First-principles data

## nickel monoaluminide (NiAl) [Pm-3m, no. 221], in shear on (110) along [001], other stresses relaxed
DFT-r2SCAN results
remark: past the first instability in r2SCAN
lowest phonon frequency at 21% shear strain (small-supercell wavevectors, translational modes excluded, negative if imaginary): -1.75 THz